Calculated properties

nickel niobium oxide NiNbO$_4$ (#13) | r2SCAN meta-GGA | average distance from the Ni site to its 6 nearest neighbors 1.948 Å
nickel hafnium tantalum oxide NiHfTa$_2$O$_8$ (#3) | DFT (PBE) | average distance from the Ni site to its 6 nearest neighbors 2.115 Å
CsNiAs2Te7 (C2) | DFT (PBE) | average distance from the Ni site to its 6 nearest neighbors 2.625 Å